Calculated properties

When the splitting of surface-bound NO into nitrogen and oxygen adatoms on the Si-terminated (021) face of TiSi2 in the C49 structure (a axis shortest, b axis longest) is calculated with optB88-vdW//rev-vdW-DF2 (remark: not checked against measurements; the surface itself rearranges), the ΔE of reaction with adsorbates at infinite separation is -3.37 eV. When hydrogen loss from adsorbed CH2CHCHCCH2 (CH2CHCHCCH2* → CH2CCHCCH2* + H*) on the Ni/Si-terminated NiSi(010) slab with bulk axes b < a < c is calculated with RPBE//rev-vdW-DF2 (remark: not checked against measurements), the ΔE of reaction with adsorbates at infinite separation is 0.10 eV. When the reaction FC6H4NH2 → C6H5FN* + H* (by C-H scission) on clean ruthenium (0001) surface (cell footprint 1.01 nm²) is calculated with optB88-vdW//r2SCAN+rVV10 (remark: not checked against measurements), the ΔEr for forming the adsorbed products from the non-interacting reactants is -2.28 eV. When the reaction N-H* + WOCl4 → N-WCl4(OH)* on amorphous Si3N4, surface groups: 4.3 NH2/nm² + 4.3 NH/nm² (cell footprint 1.16 nm²) is calculated with ωB97M-V//r2SCAN+rVV10 (remark: not checked against measurements; its edge-sharing tetrahedra may be unusually reactive; one patch of a glass that a learned potential made; other bonds change too; the slab has a lower form), the energy change from isolated reactants to adsorbed products, surface annealed is -1.61 eV. We ran RPBE//rev-vdW-DF2 on the surface reaction MoI4(ads) + SiI3(ads) → MoI3(ads) + SiI4(ads) on Si-terminated tetragonal MoSi2(112) (remark: this method puts whole depositions too far uphill; an adsorbate has partly split) and found that its ΔE of reaction with adsorbates at infinite separation is -1.54 eV. We ran rev-vdW-DF2 on the surface reaction CH2NH_ads → CH2N_ads + H_ads on IrAl(110), Al/Ir termination (remark: not checked against measurements) and found that its ΔE of reaction with adsorbates at infinite separation is -0.32 eV. When the reaction Hf(NMe2)4 → HfC8H24N4(H2)* (in which the surface's O-H bond parts, with what it took from the surface in brackets; Hf(NMe2)4 = tetrakis(dimethylamido)hafnium) at a full inhibitor layer of bis(dimethylamino)dimethylsilane (bound by SiMe2(NMe2)2 + H* → SiC4H12N* + C2H7N; 3.1 per nm²), less one molecule per cell, on amorphous Ta2O5 surface bearing 4.7 OH groups per nm² (cell footprint 1.27 nm²) is calculated with rev-vdW-DF2//r2SCAN+rVV10 (remark: not checked against measurements; one patch of a glass that a learned potential made; the slab has a lower form), the ΔEr for forming the adsorbed products from the non-interacting reactants is -1.31 eV. We ran HSE06-D3(BJ)//r2SCAN+rVV10 on the reaction O-H* + HfCpCl3 → O-Hf(C5H5)Cl2* + HCl (HfCpCl3 = trichloro(cyclopentadienyl)hafnium) on methylated amorphous SiO2 (a model of SiOCH), with 2.8 Si-CH3 and 1.4 OH per nm² (1.45 nm² cell) (remark: not checked against measurements; one patch of a glass that a learned potential made; the slab may have a lower form) and found that its ΔEr for forming the adsorbed products from the non-interacting reactants is -0.75 eV, its overall reaction energy, separated reactants to separated products is -0.40 eV and its energy required to desorb the gaseous product is 0.35 eV. When *SiIN(CH3)2 → *N(CH3)2 + *SiI on the Si-terminated (10-12) facet of TaSi2 is calculated with r2SCAN+rVV10//rev-vdW-DF2 (remark: not checked against measurements), the ΔE of reaction with adsorbates at infinite separation is -0.28 eV. We ran ωB97M-V//r2SCAN+rVV10 on the reaction C2H5* → H* + C2H4(g) (β-hydride elimination; the group's β H atom goes to the Ge atom that bore the alkyl) at the two atoms of one dimer (Ge-C2H5 and Ge-H) on otherwise H-covered Si(001)-2×1, with its top layer of Ge (2.36 nm² cell) (remark: not checked against measurements) and found that its reaction energy to the separated products is 1.50 eV. When the reaction [C6H5S]* + HfCp(NMe2)3 → NMe2* + [C6H5S]Hf(C5H5)(NMe2)2 (HfCp(NMe2)3 = (cyclopentadienyl)tris(dimethylamido)hafnium) at a full inhibitor layer of benzenethiol (bound by PhSH → C6H5S* + ½ H2; 5.4 per nm²), less one molecule per cell, on clean copper (111) surface (cell footprint 1.48 nm²) is calculated with r2SCAN+rVV10 (remark: not checked against measurements; a surface atom is drawn up, over an unknown barrier; the separated products may be too high), the overall reaction energy, separated reactants to separated products is 2.82 eV. We ran rev-vdW-DF2 on cleavage of hydrogen from surface-bound CHC, with C2 and H both staying adsorbed, on Al3Ti(110) terminated by aluminum (remark: not checked against measurements) and found that its ΔE of reaction with adsorbates at infinite separation is 0.48 eV. We ran rev-vdW-DF2 on the surface reaction CH3C_ads → CH2C_ads + H_ads on TiN(100), N/Ti termination (remark: not checked against measurements) and found that its ΔE of reaction with adsorbates at infinite separation is 0.55 eV. We ran r2SCAN+rVV10//rev-vdW-DF2 on the reaction MoCp2Cl2* + Al* → MoCp2Cl* + AlCl* on Mo(110) (remark: this method puts whole depositions too far uphill) and found that its ΔE of reaction with adsorbates at infinite separation is -3.11 eV. We ran r2SCAN+rVV10 on the reaction Si-N + NH3 → Si-NH2 + H-N of one molecule with one Si-N bond in amorphous phase of Si2N2O (local geometry of one bond selected for a low transition state: length 1.79 Å, Si–N–Si angles involving it 93° and 156°, 4 N nearest neighbours at the attacked Si, 3 Si at the leaving N) (remark: this method missed its lab check on reaction energies; a learned potential made the glass) and found that its ΔE_rxn (vs. free molecule + empty glass, negative = favourable) is -0.62 eV. We ran rev-vdW-DF2 on the surface reaction ZnCl2_ads → ZnCl_ads + Cl_ads on Rh(111) with 11.9 × 10¹⁴ cm⁻² of preadsorbed Zn (1.01 nm² of surface per periodic cell) (remark: this method puts whole depositions too far uphill; the surface itself rearranges; an adsorbed state may be short-lived; the layer rearranges into a higher form than its reference, and a lower one may exist) and found that its ΔE of reaction with adsorbates at infinite separation is -0.10 eV. When the reaction Ir(CH2CHCH2)* + O* → Ir* + CH2CH(CH2)O* on Ir(111) is calculated with rev-vdW-DF2 (remark: this method puts whole depositions too far uphill), the ΔE of reaction with adsorbates at infinite separation is 0.95 eV. We ran rev-vdW-DF2 on the reaction Cu(P(CH3)3)* → Cu* + P(CH3)3* on Al-terminated θ-CuAl2(001) precovered with 10.9 Al per nm² (1.46 nm² of surface per periodic cell) (remark: this method puts whole depositions too far uphill) and found that its ΔE of reaction with adsorbates at infinite separation is 0.07 eV. When the etch step (*Si)2(*SiCl)GeCl → the surface without it + GeCl2(g) (GeCl2 leaving, with its neighbour's Cl; Ge in place of the reacting Si atom) on Si(100)-(2×1) slab fully Cl-capped at the dimers, one Cl per dimer atom (simulation cell with a 1.18 nm² cross-section parallel to the surface) is calculated with r2SCAN+rVV10 (remark: not checked against measurements), the reaction energy to the separated products, at the best site found is 5.09 eV. When the surface reaction RhCl(PF₃)* → Rh(PF₃)* + Cl* on the Si-terminated MnP-type RhSi(011) surface (axes b < a < c) is calculated with RPBE//rev-vdW-DF2 (remark: this method puts whole depositions too far uphill), the ΔE of reaction with adsorbates at infinite separation is -0.36 eV. When the surface reaction AlHCl2_ads → AlHCl_ads + Cl_ads on NiAl(110), Al/Ni termination is calculated with RPBE//rev-vdW-DF2 (remark: this method puts whole depositions too far uphill), the ΔE of reaction with adsorbates at infinite separation is 0.52 eV. We ran RPBE//rev-vdW-DF2 on the reaction AlH2F* → AlH2* + F* on Al-terminated γ-TiAl(110) (remark: this method puts whole depositions too far uphill; a bond is so stretched that an adsorbate may be little more than its pieces) and found that its ΔE of reaction with adsorbates at infinite separation is 0.48 eV. We ran rev-vdW-DF2 on Ta(HBr)NBr2(ads) → TaNBr2(ads) + HBr(ads) on ε-TaN(10-11) (N termination) (remark: this method puts whole depositions too far uphill) and found that its ΔE of reaction with adsorbates at infinite separation is -0.70 eV. When the reaction CH2CH(a) → CH2C(a) + H(a) on δ-Ni2Si(100), Ni termination, b < a < c axis convention is calculated with optB88-vdW//rev-vdW-DF2 (remark: not checked against measurements), the ΔE of reaction with adsorbates at infinite separation is 0.44 eV.